Simulation summary

HSE06 on r2SCAN geometries predicts that cubic BN (F-43m) with Ge on 1.56% of the N sites (1.3×10²¹ cm⁻³) (periodic array of neutral dopants, at the undoped r2SCAN lattice, site symmetry 3m, no spin-orbit coupling) (remark: not checked against measurements; another form is close in energy, and other methods may prefer it) has a calculated mean energy of the lowest majority-spin Ge p level in the gap (above the valence band edge) of 1.39 eV, a calculated bottom of the lowest majority-spin Ge p level in the gap (above the valence band edge) of 1.26 eV, a calculated top of the lowest majority-spin Ge p level in the gap (above the valence band edge) of 1.45 eV, a filling of the lowest majority-spin Ge p level in the gap of 100 % and a share on Ge of the lowest majority-spin Ge p level in the gap of 35 %.